First-principles data

Heusler HfPd2Sn
functional: PBEsol+D3(BJ)-ATM
volume: 16.9 Å³/atom

Sr2HfO4 (strontium hafnium oxide) (space group Pbam, orthorhombic), -3% biaxial strain parallel to (001)
functional: PET-OMat-S (machine-learned potential)
volume: 14.5 Å³/atom

Ga3BP4 (space group R3m, rhombohedral), under uniaxial strain of -1% in the [0001] direction
functional: DFT-r2SCAN
volume: 18.0 Å³/atom

intermetallic WPtAg (space group P4/nmm, tetragonal), +1.2% biaxial strain parallel to (001)
functional: EAM (force field)
volume: 16.4 Å³/atom